Simulation summary

Compound, Space group, Case, Theory, Result
Sc3AlN4, I4/mmm, "Zr substituting for Sc (site 2 of 2), 1 in 12", GGA-PBE, substitutional energy 0.10 eV
Tl₃AsSe₃ (thallium arsenic selenide), R3m, "(112̄0) face, 4.9 Å film", HSE06@PBE, electron affinity 2.57 eV